{"formula": "Ag₂HgI₂S", "sg": "Cmc2₁", "observed": "Ag2HgI2S (orthorhombic): density = 6.35 g/cm³ (X-ray density)", "xc": "r2SCAN", "theoretical density [g/cm3]": 6.12, "energy relative to the most stable decomposition products [meV/atom]": -2, "cohesive energy (E_coh) [eV atom⁻¹]": 2.24}
{"formula": "Br₃Li₄S₂Sb", "sg": "C2/m", "xc": "r2SCAN+D4", "theoretical density [g/cm3]": 3.61, "energy relative to the most stable decomposition products [meV/atom]": 30}
{"formula": "Au₂GaSn", "sg": "P6̄m2", "xc": "r2SCAN", "theoretical density [g/cm3]": 11.58, "energy relative to the most stable decomposition products [meV/atom]": 36, "cohesive energy (E_coh) [eV atom⁻¹]": 3.37, "density of states at the Fermi level [per eV per atom]": 0.29}
{"formula": "Bi₂K₃Sc", "sg": "Ibam", "xc": "r2SCAN", "theoretical density [g/cm3]": 3.82, "energy relative to the most stable decomposition products [meV/atom]": -50, "cohesive energy (E_coh) [eV atom⁻¹]": 2.53}
{"formula": "perovskite GdO₃Ti", "xc": "PBE", "theoretical density [g/cm3]": 7.06, "energy relative to the most stable decomposition products [meV/atom]": 19, "cohesive energy (E_coh) [eV atom⁻¹]": 6.86, "density of states at the Fermi level [per eV per atom]": 0.43}
{"formula": "AgCuLa₂Sb₄", "sg": "P4̄m2", "xc": "r2SCAN", "theoretical density [g/cm3]": 7.46, "energy relative to the most stable decomposition products [meV/atom]": 21, "cohesive energy (E_coh) [eV atom⁻¹]": 3.92, "density of states at the Fermi level [per eV per atom]": 0.22}
{"formula": "Fe2NiGa", "sg": "P42/mmc", "xc": "PBE", "theoretical density [g/cm3]": 8.35, "energy relative to the most stable decomposition products [meV/atom]": 31, "cohesive energy (E_coh) [eV atom⁻¹]": 4.47, "density of states at the Fermi level [per eV per atom]": 0.71}
{"formula": "Fe₂LaPt₃", "sg": "P6/mmm", "xc": "r2SCAN", "theoretical density [g/cm3]": 12.98, "energy relative to the most stable decomposition products [meV/atom]": 88, "cohesive energy (E_coh) [eV atom⁻¹]": 5.69, "density of states at the Fermi level [per eV per atom]": 0.51}
{"formula": "Cs2HfI6", "sg": "Fm-3m", "xc": "vdW-DF-cx", "theoretical density [g/cm3]": 5.25, "energy relative to the most stable decomposition products [meV/atom]": -63}
{"formula": "AlO₄Os", "sg": "P2/c", "xc": "r2SCAN", "theoretical density [g/cm3]": 8.00, "cohesive energy (E_coh) [eV atom⁻¹]": 5.81}
{"formula": "LuFe3B2", "sg": "P6/mmm", "xc": "r2SCAN", "theoretical density [g/cm3]": 9.09, "energy relative to the most stable decomposition products [meV/atom]": 116, "cohesive energy (E_coh) [eV atom⁻¹]": 5.39, "density of states at the Fermi level [per eV per atom]": 0.43}
{"formula": "ZnCl2", "sg": "Pa-3", "observed": "ZnCl2 (phase not stated): density = 2.907 g/cm³ (298 K), cohesive energy = 2.73 eV per atom (heats of formation)", "xc": "r2SCAN", "theoretical density [g/cm3]": 3.95, "energy relative to the most stable decomposition products [meV/atom]": 191, "cohesive energy (E_coh) [eV atom⁻¹]": 2.55}
{"formula": "CoMnO₅Sr₂", "sg": "Cm", "xc": "r2SCAN", "theoretical density [g/cm3]": 5.32, "energy relative to the most stable decomposition products [meV/atom]": 146, "cohesive energy (E_coh) [eV atom⁻¹]": 5.14}
{"formula": "Cl₃Mn", "sg": "C2/m", "xc": "r2SCAN+U", "theoretical density [g/cm3]": 2.70, "energy relative to the most stable decomposition products [meV/atom]": -20}
{"formula": "AsCuSe", "sg": "Pnma", "observed": "AsCuSe (Pbcn): density = 5.5 g/cm³ (single crystal, measured density)", "xc": "r2SCAN+rVV10", "theoretical density [g/cm3]": 5.70, "energy relative to the most stable decomposition products [meV/atom]": -29, "cohesive energy (E_coh) [eV atom⁻¹]": 3.46}
{"formula": "CaCu3Ni4O12", "sg": "Im-3", "xc": "r2SCAN", "theoretical density [g/cm3]": 6.04, "energy relative to the most stable decomposition products [meV/atom]": 6, "cohesive energy (E_coh) [eV atom⁻¹]": 4.47, "density of states at the Fermi level [per eV per atom]": 0.14}
{"formula": "Li₂PRe", "sg": "P4/nmm", "xc": "r2SCAN", "theoretical density [g/cm3]": 7.70, "energy relative to the most stable decomposition products [meV/atom]": 330, "cohesive energy (E_coh) [eV atom⁻¹]": 3.80, "density of states at the Fermi level [per eV per atom]": 0.35}
{"formula": "Sr(NO2)2", "sg": "P1", "observed": "Sr(NO2)2 (phase not stated): density = 2.8 g/cm³ (298 K)", "xc": "r2SCAN", "theoretical density [g/cm3]": 2.82, "energy relative to the most stable decomposition products [meV/atom]": 142, "cohesive energy (E_coh) [eV atom⁻¹]": 4.35}
{"formula": "double perovskite O₆OsSr₂Y", "xc": "r2SCAN", "theoretical density [g/cm3]": 6.63, "energy relative to the most stable decomposition products [meV/atom]": -58, "cohesive energy (E_coh) [eV atom⁻¹]": 6.04}
{"formula": "IIrSe", "sg": "C2/m", "xc": "optB86b-vdW", "theoretical density [g/cm3]": 8.80, "energy relative to the most stable decomposition products [meV/atom]": 70}
{"formula": "Cs2AuOBr", "sg": "C2221", "xc": "r2SCAN+rVV10", "theoretical density [g/cm3]": 5.93, "energy relative to the most stable decomposition products [meV/atom]": 87, "cohesive energy (E_coh) [eV atom⁻¹]": 3.25}
{"formula": "CoNiSi", "sg": "Pnma", "xc": "r2SCAN", "theoretical density [g/cm3]": 7.59, "energy relative to the most stable decomposition products [meV/atom]": 6, "cohesive energy (E_coh) [eV atom⁻¹]": 5.10, "density of states at the Fermi level [per eV per atom]": 0.51}
{"formula": "AgBiI₆Li₂", "sg": "C2", "xc": "r2SCAN+rVV10", "theoretical density [g/cm3]": 5.10, "cohesive energy (E_coh) [eV atom⁻¹]": 2.54}
{"formula": "NaZn4Sb3", "sg": "R-3m", "xc": "r2SCAN+rVV10", "theoretical density [g/cm3]": 5.60, "energy relative to the most stable decomposition products [meV/atom]": 33, "cohesive energy (E_coh) [eV atom⁻¹]": 2.18, "density of states at the Fermi level [per eV per atom]": 0.12}